DFT results

| formula | symmetry | case | theory | computed energy band gap [eV] |
|---|---|---|---|---|
| GaVO₄ (gallium vanadate) | No. 63 | - | HSE06 | 4.84 |
| MnFeCoNi | No. 119 | - | PBEsol+DMFT | 0.00 |
| Ba₂Au₄Zn₃Ga | No. 115 | biaxially strained by +4.5% in the (001) plane | mBEEF | 0.00 |
| Ni₆CoSi₇ | No. 123 | biaxially strained by -1.5% in the (100) plane | HSE06 | 0.00 |
| Sr₂ZnAsSb | No. 36 | - | r2SCAN | 0.45 |
| Zn₂LaAuTe₄ | No. 10 | at p = 4 GPa | r2SCAN | 0.00 |
| La2AuCdSi2 | P-6m2 | on the lattice of La2AuZnSi2 | HSE06 | 0.00 |
| C₁₀H₈Br₂F₂N₂Pd | No. 2 | at p = 0.5 GPa | HSE06 | 3.68 |